{"formula": "Pt at the (11-21)[1-100] symmetric tilt grain boundary in hcp Ru", "case": "one solute atom per 0.84 nm²", "xc": "r2SCAN", "remark": "this method missed its lab check", "segregation energy from a substitutional site in bulk Ru (negative if bound) (most stable site) [eV]": -0.15}
{"formula": "Ge segregant at the N-terminated Ru(0001)/TiN(111) coincidence interface", "case": "one solute atom per 1.01 nm², matched at 16:13 surface cells, rotated by 13.9°, TiN strained by 0.3% and 0.3%", "xc": "PBEsol", "remark": "not checked against measurements; an idealized interface, with no sites tried inside the TiN", "segregation energy from a substitutional site in bulk Ru (negative if bound) (most stable site) [eV]": -0.35}